First-principles data

## MeOH adsorbed on Mo(110), with half a layer of O in threefold hollows (2×1), intact molecule, surface coverage 0.89 nm^-2
r²SCAN+rVV10 in VASP results
remark: not checked against measurements
adsorption energy (negative if bound): -1.02 eV

## Pt(MeCp)Me3 adsorbed on Si(111), with one H on each top Si atom, coverage 0.87 per nm², intact
HSE06-D3//r²SCAN+rVV10 results
remark: not checked against measurements
adsorption energy (negative if bound): -0.59 eV

## PH3 on hydroxylated monoclinic HfO2(-111) with 2.3 terminal and 2.3 bridging OH per nm², intact molecule, surface coverage 0.76 nm^-2
RPA+rSE@PBEsol//r²SCAN+rVV10 results
remark: not checked against measurements
adsorption energy (negative if bound): -0.82 eV

## [Al(NMe2)3]2 adsorbed on hydroxylated α-Al2O3(0001), with 15.3 bridging OH per nm², intact molecule, surface coverage 0.73 nm^-2
ωB97M-V//r²SCAN+rVV10 results
remark: not checked against measurements
adsorption energy (negative if bound): -1.13 eV

## ethyl mercaptan (C2H5SH) on a bare (10-10)-oriented AlN substrate, intact molecule, surface coverage 1.08 nm^-2
r²SCAN+rVV10 results
remark: not checked against measurements; at best metastable, as a reacted form is lower in r2SCAN+rVV10
adsorption energy (negative if bound): -1.42 eV

## SiMe3(NMe2) adsorbed on β-Si3N4(0001) with 6.0 OH and 6.0 NH per nm², intact molecule, surface coverage 0.67 nm^-2
rev-vdW-DF2//r²SCAN+rVV10 results
remark: not checked against measurements; the surface is metastable, as it has a lower form
adsorption energy (negative if bound): -0.92 eV

## Ti(OiPr)4 adsorbed on hydroxylated anatase TiO2(001), with 4.7 terminal OH per nm², intact molecule, surface coverage 0.39 nm^-2
rev-vdW-DF2//r²SCAN+rVV10 results
remark: not checked against measurements; the real surface's reconstruction is left out
adsorption energy (negative if bound): -1.33 eV

## RuCp2 adsorbed on TiN(111), with a full layer of O in the places of the next N, and H on one O in three, intact molecule, surface coverage 1.08 nm^-2
r²SCAN+rVV10 results
remark: not checked against measurements; an idealized termination
adsorption energy (negative if bound): -0.94 eV

## SiH(NMe2)3 adsorbed on Ge(100)-(2×1), with one H on each dimer atom, intact molecule, surface coverage 0.78 nm^-2
rev-vdW-DF2//r²SCAN+rVV10 results
remark: not checked against measurements
adsorption energy (negative if bound): -0.54 eV

## H2O on fluorinated monoclinic ZrO2(001) with F_br at 7.5 nm⁻², intact molecule, surface coverage 0.93 nm^-2
ωB97M-V//r²SCAN+rVV10 results
remark: not checked against measurements
adsorption energy (negative if bound): -1.25 eV

## acetic acid adsorbed on Si0.5Ge0.5(100)-(2×1), with one Cl on each dimer atom, intact molecule, surface coverage 0.82 nm^-2
r²SCAN+rVV10 results
remark: not checked against measurements; one random arrangement of the alloy
adsorption energy (negative if bound): -0.47 eV

## CH3 adsorbed on Rh(111) precovered with 9.9 CO per nm², 1.01 nm² cell
rev-vdW-DF2 results
remark: this method missed its lab check on clean surfaces
adsorption energy (negative if bound): -1.66 eV
change in adsorption energy from the clean surface (positive if weaker): 0.47 eV

## SiH3(NMe2) adsorbed on dried amorphous SiO2, with strained, exposed Si and 1.4 free OH per nm², intact molecule, surface coverage 0.69 nm^-2
rev-vdW-DF2//r²SCAN+rVV10 results
remark: the same calculation in r2SCAN+rVV10 missed its lab check; one small patch, and a learned potential made the glass; the surface is metastable, as it has a lower form; at best metastable, as a reacted form is lower in r2SCAN+rVV10
adsorption energy (negative if bound): -1.65 eV

## CH3C(CH3)NH/CoSi(100) with mixed Co/Si termination
optB88-vdW//rev-vdW-DF2 results
remark: the same calculation in rev-vdW-DF2 missed its lab check
adsorption energy (negative if bound): -1.72 eV
formation energy (against CH4(g), NH3(g) and H2(g)): 1.37 eV

## CH3F/MoSi2(10-11) (hexagonal phase, Si termination)
r²SCAN+rVV10//rev-vdW-DF2 results
remark: the same calculation in rev-vdW-DF2 missed its lab check
adsorption energy (negative if bound): -0.26 eV
formation energy (against CH4(g), HF(g) and H2(g)): 0.94 eV

## SiH3(NMe2) adsorbed on bare hexagonal La2O3(0001), intact molecule, surface coverage 0.83 nm^-2
rev-vdW-DF2//r²SCAN+rVV10 results
remark: not checked against measurements
adsorption energy (negative if bound): -0.97 eV

## CH3NHCH2CH2N(CH3)CH3/CoSi2(111) (Si-terminated)
RPBE//rev-vdW-DF2 results
remark: the same calculation in rev-vdW-DF2 missed its lab check
adsorption energy (negative if bound): -0.15 eV
formation energy (against CH4(g), NH3(g) and H2(g)): 5.93 eV

## CH3NH2 on the (111) surface of copper
r²SCAN+rVV10//rev-vdW-DF2 results
remark: the same calculation in rev-vdW-DF2 missed its lab check
adsorption energy (negative if bound): -1.00 eV
formation energy (against CH4(g), NH3(g) and H2(g)): 0.14 eV

## SiCl2/C54-TiSi2(111) (Si-terminated, Si precoverage 17.6 nm⁻²), simulation cell of 1.36 nm² in the surface plane
rev-vdW-DF2 results
remark: this method missed its lab check on clean surfaces; the surface itself rearranges; the layer rearranges into a lower form than its reference; the layer has a lower arrangement that the search missed; the search may have missed a lower arrangement of the layer
adsorption energy (negative if bound): -2.91 eV
change in adsorption energy from the clean surface (positive if weaker): -0.95 eV

## CH3CH(CH3)NH2/NiSi(111) with mixed Ni/Si termination
RPBE//rev-vdW-DF2 results
remark: the same calculation in rev-vdW-DF2 missed its lab check
adsorption energy (negative if bound): -0.79 eV
formation energy (against CH4(g), NH3(g) and H2(g)): 1.77 eV

## HNMe2 adsorbed on hydroxylated wurtzite ZnO(0001), with 5.6 bridging OH per nm², coverage 0.92 per nm², intact
ωB97M-V//r²SCAN+rVV10 results
remark: not checked against measurements; the slab has an unscreened polarization field; a bond of the surface opens
adsorption energy (negative if bound): -1.08 eV

## SiH4 on the (10-11) surface of ruthenium
rev-vdW-DF2 results
remark: this method missed its lab check; some starts fell apart, so it may be short-lived
adsorption energy (negative if bound): -2.22 eV

## NO adsorbed on a bare NiAl(110) slab, intact molecule, surface coverage 1.08 nm^-2
RPBE results
remark: the same calculation in r2SCAN+rVV10 missed its lab check
adsorption energy (negative if bound): -1.20 eV

## trimethylaluminum (TMA) adsorbed on clean In0.5Ga0.5As(110), intact molecule, surface coverage 0.69 nm^-2
RPA@PBEsol//r²SCAN+rVV10 results
remark: not checked against measurements; the alloy is an ordered stand-in; counts from the monomer, though the vapour can be largely dimers
adsorption energy (negative if bound): -1.01 eV

## HCOOH adsorbed on a bare MgO(100) slab, intact molecule, surface coverage 0.71 nm^-2
RPBE-D3//r²SCAN+rVV10 results
remark: at best metastable, as a reacted form is lower in r2SCAN+rVV10
adsorption energy (negative if bound): -0.25 eV

## CH2CHOH on the (111) surface of iridium
r²SCAN+rVV10//rev-vdW-DF2 results
remark: the same calculation in rev-vdW-DF2 missed its lab check
adsorption energy (negative if bound): -1.83 eV
formation energy (against CH4(g), H2O(g) and H2(g)): 1.45 eV

## MeOH adsorbed on a free monolayer of WS2, coverage 0.72 per nm², intact
ωB97M-V//r²SCAN+rVV10 results
remark: not checked against measurements
adsorption energy (negative if bound): -0.26 eV

## HI adsorbed on bare Co(0001), coverage 1.19 per nm², intact
vdW-DF2 results
remark: the same calculation in r2SCAN+rVV10 missed its lab check; at best metastable, as a reacted form is lower in r2SCAN+rVV10
adsorption energy (negative if bound): -0.25 eV

## Ta(NMe2)5 adsorbed on a free monolayer of WSe2, intact molecule, surface coverage 0.66 nm^-2
rev-vdW-DF2//r²SCAN+rVV10 results
remark: not checked against measurements
adsorption energy (negative if bound): -0.71 eV

## WOF2 adsorbed on Si-terminated tetragonal WSi2(112)
rev-vdW-DF2 results
remark: this method missed its lab check; some starts fell apart, so it may be short-lived
adsorption energy (negative if bound): -3.46 eV
formation energy (against W(s), HF(g), H2O(g) and H2(g)): -1.99 eV

## imidazole adsorbed on bare β-Mo2N(001), intact molecule, surface coverage 0.69 nm^-2
rev-vdW-DF2 results
remark: the same calculation in r2SCAN+rVV10 missed its lab check; the surface is metastable, as it has a lower form
adsorption energy (negative if bound): -2.08 eV

## adsorbed SiH3(NiPr2) on 4H-SiC(0001):H with every surface Si site bearing one H, intact molecule, surface coverage 1.02 nm^-2
rev-vdW-DF2//r²SCAN+rVV10 results
remark: not checked against measurements
adsorption energy (negative if bound): -0.41 eV